First-principles data

Hg3Sb2F12 (P-1) was studied in the Bethe-Salpeter equation (on r2SCAN's bands), where its Eb^BSE (lowest singlet exciton) equals 0.869 eV, its energy of the first bright exciton relative to the lowest singlet exciton equals 0.000 meV, its splitting between the lowest singlet and the first non-dark singlet equals 0.000 meV, its total oscillator strength per unit volume of the lowest-energy bright exciton equals 3.97 per nm³, its polarization-maximized oscillator strength of the lowest bright excitonic transition equals 11.9 per nm³ and its ΔEST equals 538.7 meV.
hexagonal CsP4O6Cl (P6/mmm) was studied in the Bethe-Salpeter equation (on r2SCAN's bands), where its Eb^BSE (lowest singlet exciton) equals 0.737 eV, its energy of the first bright exciton relative to the lowest singlet exciton equals 0.000 meV, its splitting between the lowest singlet and the first non-dark singlet equals 0.000 meV, its total oscillator strength per unit volume of the lowest-energy bright exciton equals 5.56 per nm³, its polarization-maximized oscillator strength of the lowest bright excitonic transition equals 8.3 per nm³ and its ΔEST equals 647.3 meV.
Within the Bethe-Salpeter equation (on r2SCAN's bands), tetragonal (PCl4)(TeCl5) (P4/n) (gap: HSE06) is found to have an Eb^BSE (lowest singlet exciton) of 0.772 eV, an energy of the first bright exciton relative to the lowest singlet exciton of 24 meV, a splitting between the lowest singlet and the first non-dark singlet of 24 meV, a total oscillator strength per unit volume of the lowest-energy bright exciton of 0.29 per nm³, a polarization-maximized oscillator strength of the lowest bright excitonic transition of 0.9 per nm³ and a ΔEST of 332.1 meV.
monoclinic gallium orthoniobate (P2/c) was studied in the Bethe-Salpeter equation (on r2SCAN's bands), where its Eb^BSE (lowest singlet exciton) equals 0.612 eV, its energy of the first bright exciton relative to the lowest singlet exciton equals 83 meV, its total oscillator strength per unit volume of the lowest-energy bright exciton equals 1.47 per nm³, its polarization-maximized oscillator strength of the lowest bright excitonic transition equals 4.4 per nm³ and its ΔEST equals 160.1 meV.
downeyite (selenious anhydride) was studied in the Bethe-Salpeter equation (on r2SCAN's bands), where its Eb^BSE (lowest singlet exciton) equals 1.281 eV, its energy of the first bright exciton relative to the lowest singlet exciton equals 24 meV, its splitting between the lowest singlet and the first non-dark singlet equals 24 meV, its total oscillator strength per unit volume of the lowest-energy bright exciton equals 3.47 per nm³, its polarization-maximized oscillator strength of the lowest bright excitonic transition equals 10.4 per nm³ and its ΔEST equals 577.8 meV.
KBH4 (P63mc) was studied in the Bethe-Salpeter equation (on r2SCAN's bands), where its Eb^BSE (lowest singlet exciton) equals 1.738 eV, its energy of the first bright exciton relative to the lowest singlet exciton equals 30 meV, its total oscillator strength per unit volume of the lowest-energy bright exciton equals 5.57 per nm³ and its polarization-maximized oscillator strength of the lowest bright excitonic transition equals 8.4 per nm³.
BiSbCl4 (P1) was studied in the Bethe-Salpeter equation (on r2SCAN's bands), where its Eb^BSE (lowest singlet exciton) equals 0.358 eV.
ZnIn2Cl4 (Pnma) was studied in the Bethe-Salpeter equation (on r2SCAN's bands), where its Eb^BSE (lowest singlet exciton) equals 0.539 eV, its energy of the first bright exciton relative to the lowest singlet exciton equals 29 meV, its splitting between the lowest singlet and the first non-dark singlet equals 29 meV, its total oscillator strength per unit volume of the lowest-energy bright exciton equals 1.04 per nm³ and its polarization-maximized oscillator strength of the lowest bright excitonic transition equals 3.1 per nm³.
Within the Bethe-Salpeter equation (on r2SCAN's bands), cubic CsInBr3 (Fm-3m) (gap: G0W0) is found to have an Eb^BSE (lowest singlet exciton) of 0.258 eV, an energy difference ΔE between the lowest bright exciton and the lowest singlet state of 17 meV, a total oscillator strength per unit volume of the lowest-energy bright exciton of 4.77 per nm³, a polarization-maximized oscillator strength of the lowest bright excitonic transition of 4.8 per nm³ and a ΔEST of 69.5 meV.
Within the Bethe-Salpeter equation (on r2SCAN's bands), α-hafnium chloronitride is found to have an Eb^BSE (lowest singlet exciton) of 0.360 eV, an energy of the first bright exciton relative to the lowest singlet exciton of 0.000 meV, a total oscillator strength per unit volume of the lowest-energy bright exciton of 0.72 per nm³ and a polarization-maximized oscillator strength of the lowest bright excitonic transition of 2.2 per nm³.
Within the Bethe-Salpeter equation (on r2SCAN's bands), monoclinic (NH4)3Si4H8Cl3 (P2) is found to have an Eb^BSE (lowest singlet exciton) of 0.905 eV, an energy of the first bright exciton relative to the lowest singlet exciton of 30 meV, a splitting between the lowest singlet and the first non-dark singlet of 30 meV, a total oscillator strength per unit volume of the lowest-energy bright exciton of 4.70 per nm³ and a polarization-maximized oscillator strength of the lowest bright excitonic transition of 14.1 per nm³.
Within the Bethe-Salpeter equation (on r2SCAN's bands), triclinic GaN5S5Cl4 (P1) is found to have an Eb^BSE (lowest singlet exciton) of 1.018 eV, an energy of the first bright exciton relative to the lowest singlet exciton of 342 meV, a total oscillator strength per unit volume of the lowest-energy bright exciton of 1.86 per nm³, a polarization-maximized oscillator strength of the lowest bright excitonic transition of 5.6 per nm³ and a S1–T1 exciton energy gap of 732.4 meV.
Within the Bethe-Salpeter equation (on r2SCAN's bands), K2NiF4-type Rb2MgF4 is found to have an Eb^BSE (lowest singlet exciton) of 1.595 eV, an energy of the first bright exciton relative to the lowest singlet exciton of 0.000 meV, a splitting between the lowest singlet and the first non-dark singlet of 0.000 meV, a total oscillator strength per unit volume of the lowest-energy bright exciton of 4.43 per nm³, a polarization-maximized oscillator strength of the lowest bright excitonic transition of 6.6 per nm³ and a ΔEST of 221.7 meV.
Within the Bethe-Salpeter equation (on r2SCAN's bands), monoclinic Ge2OF2 (C2/m) is found to have an Eb^BSE (lowest singlet exciton) of 0.829 eV, an energy of the first bright exciton relative to the lowest singlet exciton of 198 meV, a splitting between the lowest singlet and the first non-dark singlet of 198 meV, a total oscillator strength per unit volume of the lowest-energy bright exciton of 2.59 per nm³, a polarization-maximized oscillator strength of the lowest bright excitonic transition of 7.8 per nm³ and a ΔEST of 729.4 meV.
monoclinic NaSrInO3 (C2/m) was studied in the Bethe-Salpeter equation (on r2SCAN's bands), where its Eb^BSE (lowest singlet exciton) equals 0.353 eV and its energy of the first bright exciton relative to the lowest singlet exciton equals 92 meV.
Li4ZnO3 (I-4m2) was studied in the Bethe-Salpeter equation (on r2SCAN's bands), where its Eb^BSE (lowest singlet exciton) equals 0.830 eV, its energy of the first bright exciton relative to the lowest singlet exciton equals 0.000 meV, its total oscillator strength per unit volume of the lowest-energy bright exciton equals 3.39 per nm³ and its ΔEST equals 190.5 meV.